Simulation summary

Ti3SiC2 [P63/mmc], interstitial vanadium; optB86b-vdW on r2SCAN geometries; atomic magnetic moment of vanadium 0 Bohr magnetons
Ti5Si3 [P63/mcm], V on Ti's site, the lowest of the inequivalent sites; r2SCAN meta-GGA; atomic magnetic moment of vanadium 0 Bohr magnetons; relaxation volume -4.4 Å3; minimum V-Ti distance 2.52 Å; minimum V-Si distance 2.58 Å